intermetallic MgHfAuZn (F-43m, #216); HSE; near-Fermi-level density of states (DOS, window half-width ≈ 0.2 eV): 0.329 states/eV per atom; mean Fermi velocity ⟨vF⟩: 7.490 10⁵ m/s; GH: 46.35 GPa; Young's modulus E in the Hill approximation: 121.8 GPa; c11: 142.6 GPa; c12: 92.15 GPa
intermetallic NiCu3Ga2 (P-3m1, #164); MS2; near-Fermi-level density of states (DOS, window half-width ≈ 0.2 eV): 0.518 states/eV per atom
Mo2RuAl (P4mm), on the lattice of Mo2RuCu; r2SCAN+D3(BJ)-ATM; near-Fermi-level density of states (DOS, window half-width ≈ 0.2 eV): 0.707 states/eV per atom; mean Fermi velocity ⟨vF⟩: 3.503 10⁵ m/s
intermetallic ZrCuAg (P4/nmm, #129), constrained to the ZrPdAg lattice; GGA-PBEsol; near-Fermi-level density of states (DOS, window half-width ≈ 0.2 eV): 0.508 states/eV per atom; intraband plasma frequency ωp (isotropic average): 3.981 eV; intraband plasma frequency ωp (E ∥ ab): 4.078 eV; Drude plasma energy ħω_p along the c axis: 3.780 eV; (ρλ)_avg over directions: 15.13 10⁻¹⁶ Ω m²; (ρλ)_ab: 14.65 10⁻¹⁶ Ω m²
intermetallic Ni8Sn (I4/mmm, #139), (001)-plane biaxial strain: +3%; r²SCAN; near-Fermi-level density of states (DOS, window half-width ≈ 0.2 eV): 1.139 states/eV per atom; near-EF spin polarization: -67.20 %; highest spin magnetic moment among all atomic sites: 0.663 μ_B; elastic strain energy: 13.97 meV/atom; mean in-plane normal stress in the tension-positive convention: 5.943 GPa
LaZnSbN (R3m); r²SCAN; near-Fermi-level density of states (DOS, window half-width ≈ 0.2 eV): 0.368 states/eV per atom; mean Fermi velocity ⟨vF⟩: 5.352 10⁵ m/s; intraband plasma frequency ωp (isotropic average): 3.965 eV; intraband plasma frequency ωp (E ∥ ab): 4.797 eV; Drude plasma energy ħω_p along the c axis: 1.072 eV; (ρλ)_avg over directions: 20.85 10⁻¹⁶ Ω m²
calcium palladium nickel phosphide CaPdNiP2 (I-4m2, #119); GGA-PBEsol; near-Fermi-level density of states (DOS, window half-width ≈ 0.2 eV): 0.416 states/eV per atom; GH: 60.65 GPa; Young's modulus E in the Hill approximation: 157.3 GPa; c11: 208.6 GPa; c12: 63.46 GPa; c13: 98.61 GPa
Ge2Pb5C (Pmm2); GGA-PBEsol; near-Fermi-level density of states (DOS, window half-width ≈ 0.2 eV): 0.357 states/eV per atom
intermetallic ZrZnAg (I4mm, #107); mBEEF; near-Fermi-level density of states (DOS, window half-width ≈ 0.2 eV): 0.846 states/eV per atom; mean Fermi velocity ⟨vF⟩: 4.323 10⁵ m/s
Sc2GeSe (R-3m), on the lattice of Sc2GeS; GGA-PBEsol; near-Fermi-level density of states (DOS, window half-width ≈ 0.2 eV): 0.266 states/eV per atom; mean Fermi velocity ⟨vF⟩: 5.062 10⁵ m/s; intraband plasma frequency ωp (isotropic average): 3.165 eV; intraband plasma frequency ωp (E ∥ ab): 3.381 eV; Drude plasma energy ħω_p along the c axis: 2.681 eV; (ρλ)_avg over directions: 27.60 10⁻¹⁶ Ω m²
calcium lithium aluminum sulfide CaLi2AlS4 (I-42m, #121); v2-sregTM; near-Fermi-level density of states (DOS, window half-width ≈ 0.2 eV): 0.838 states/eV per atom
vanadium phosphide VP (P63/mmc, #194), initialized in the wurtzite phase; MS2; near-Fermi-level density of states (DOS, window half-width ≈ 0.2 eV): 0.855 states/eV per atom; mean Fermi velocity ⟨vF⟩: 2.271 10⁵ m/s; E − E(NiAs-type): 453.8 meV/atom
LaPdAuZn (R3m), on the lattice of LaPdCuZn; r²SCAN; near-Fermi-level density of states (DOS, window half-width ≈ 0.2 eV): 0.463 states/eV per atom; mean Fermi velocity ⟨vF⟩: 5.963 10⁵ m/s
B19 MoRh; WC; near-Fermi-level density of states (DOS, window half-width ≈ 0.2 eV): 0.790 states/eV per atom; mean Fermi velocity ⟨vF⟩: 5.139 10⁵ m/s
intermetallic BaAuAl6 (P4/mmm, #123); BLYP; near-Fermi-level density of states (DOS, window half-width ≈ 0.2 eV): 0.274 states/eV per atom
intermetallic PtAu3 (Pm-3m, #221), constrained to the PtPd3 lattice; r²SCAN; near-Fermi-level density of states (DOS, window half-width ≈ 0.2 eV): 0.386 states/eV per atom; mean Fermi velocity ⟨vF⟩: 8.333 10⁵ m/s; intraband plasma frequency ωp (isotropic average): 7.758 eV; (ρλ)_avg over directions: 9.030 10⁻¹⁶ Ω m²
InAlPSb (P21/m, #11); OFR2; near-Fermi-level density of states (DOS, window half-width ≈ 0.2 eV): 0.303 states/eV per atom
nickel germanide NiGe (P4/nmm, #129), (110)-plane biaxial strain: -4.5%; rVV10; near-Fermi-level density of states (DOS, window half-width ≈ 0.2 eV): 0.394 states/eV per atom; mean Fermi velocity ⟨vF⟩: 4.883 10⁵ m/s; elastic strain energy: 60.52 meV/atom; mean in-plane normal stress in the tension-positive convention: -17.68 GPa
AgSbSn (I4mm, #107); BEEF-vdW; near-Fermi-level density of states (DOS, window half-width ≈ 0.2 eV): 0.465 states/eV per atom
Zr2Ti2GeSi (P4mm), -1% biaxial strain in the (001) plane; HISS; near-Fermi-level density of states (DOS, window half-width ≈ 0.2 eV): 0.644 states/eV per atom; elastic strain energy: 2.593 meV/atom; mean in-plane normal stress in the tension-positive convention: -2.239 GPa
ScSbSe (P4/nmm), +1.5% uniaxial strain along [001]; WC; near-Fermi-level density of states (DOS, window half-width ≈ 0.2 eV): 0.433 states/eV per atom
Mg2Ga (P4/nmm); vdW-DF3-opt2; near-Fermi-level density of states (DOS, window half-width ≈ 0.2 eV): 0.349 states/eV per atom
intermetallic MgPdCuGa (F-43m, #216); LDA; near-Fermi-level density of states (DOS, window half-width ≈ 0.2 eV): 0.290 states/eV per atom; mean Fermi velocity ⟨vF⟩: 11.05 10⁵ m/s
ordered Ba0.5Sr0.5In (P4/mmm, #123); rSCAN; near-Fermi-level density of states (DOS, window half-width ≈ 0.2 eV): 0.497 states/eV per atom; mean Fermi velocity ⟨vF⟩: 6.559 10⁵ m/s
ordered Hf0.5Zr0.5N (P63/mmc, #194); r²SCAN; near-Fermi-level density of states (DOS, window half-width ≈ 0.2 eV): 0.073 states/eV per atom
lanthanum copper gallium germanide LaCu2GaGe (I4mm, #107), constrained to the LaRh2GaGe lattice; r²SCAN; near-Fermi-level density of states (DOS, window half-width ≈ 0.2 eV): 0.366 states/eV per atom; intraband plasma frequency ωp (isotropic average): 5.228 eV; intraband plasma frequency ωp (E ∥ ab): 4.864 eV; Drude plasma energy ħω_p along the c axis: 5.889 eV; (ρλ)_avg over directions: 13.91 10⁻¹⁶ Ω m²; (ρλ)_ab: 15.47 10⁻¹⁶ Ω m²
TiNbCSi (Pmm2, #25); HSE; near-Fermi-level density of states (DOS, window half-width ≈ 0.2 eV): 0.412 states/eV per atom
LaNiCuGa (R3m), +1.5% uniaxial strain along [1-100]; LDA; near-Fermi-level density of states (DOS, window half-width ≈ 0.2 eV): 0.683 states/eV per atom; mean Fermi velocity ⟨vF⟩: 4.080 10⁵ m/s
intermetallic TaCu2In (Fm-3m, #225), (110)-plane biaxial strain: +2%; GGA-PBEsol; near-Fermi-level density of states (DOS, window half-width ≈ 0.2 eV): 0.499 states/eV per atom; mean Fermi velocity ⟨vF⟩: 3.412 10⁵ m/s; elastic strain energy: 8.285 meV/atom; mean in-plane normal stress in the tension-positive convention: 4.378 GPa
ScZrCoZn (P4mm), +1.5% shear strain between [001] and [100]; PBEsol+SOC; near-Fermi-level density of states (DOS, window half-width ≈ 0.2 eV): 0.812 states/eV per atom; highest spin magnetic moment among all atomic sites: 0.800 μ_B; highest atom-resolved orbital moment mL in absolute value: 0.040 μ_B
intermetallic Mg5TiAl2 (C222, #21); PBEsol+SOC; near-Fermi-level density of states (DOS, window half-width ≈ 0.2 eV): 0.719 states/eV per atom; highest spin magnetic moment among all atomic sites: 0.683 μ_B; highest atom-resolved orbital moment mL in absolute value: 0.013 μ_B
intermetallic BaMgZn (P4/nmm, #129), constrained to the BaMgAu lattice; HSEsol (remark: doubtful: the average over energy may be far from the value at the Fermi level itself, and can even change the other way); near-Fermi-level density of states (DOS, window half-width ≈ 0.2 eV): 0.559 states/eV per atom